DFT results

BiAs7Se12 in Pm
functional: HSE06
mean distance from Bi to its 7 nearest neighbours: 3.085 Å
mean distance from As to its 7 nearest neighbours: 2.990 Å

YS2 (yttrium disulfide) in P21/c, No. 14
functional: TM
computed band gap: 0.3 eV